First-principles data

rev-vdW-DF2 gives CH3 adsorbed on Ru/Si-terminated CsCl-type RuSi(110) precovered with 8.2 CH3 per nm² (simulation cell of 0.97 nm² in the surface plane) (remark: the surface itself rearranges; the layer rearranges into a higher form than its reference, and a lower one may exist) a shortest interfacial C–Ru bond, adsorbate C to surface Ru of 2.20 angstrom and a largest C-H bond length inside the adsorbate of 1.10 angstrom.